When cubic BaSrAlTaO₆ (F4̄3m) is calculated with LDA, the ΔE_f is -3.48 eV atom⁻¹.
We ran SCAN on tetragonal MgYZr₂C (P4/mmm) and found that its volume per atom is 20.9 Å³ per atom.
When orthorhombic NiRhAl₃ (Cmcm) is calculated with LDA (remark: doubtful: it includes the strain energy of another functional's geometry), the formation energy referenced to the I4/mmm phases of Ni₂Al₃ and Rh₂Al₃ is 15.48 meV atom⁻¹.
When Mg3InN3 (P4/mmm) is calculated with HSE, the computed energy band gap is 0.00 eV.